DFT results

Calculations on an O atom (in CHO2; bonded to C, and to La of the surface; accepting an H bond from O) of reacted HCOOH (split into CHO2 (on La) and H (on O)) on clean hexagonal La2O3(0001) (adsorbed at an areal density of 0.83/nm²) with r2SCAN ΔSCF on r2SCAN+rVV10 geometries (remark: its lab check passed, but had no case like this; the substrate's O line converged slowly; other products may be lower) yield an O 1s initial-state shift vs. the substrate line of 1.62 eV.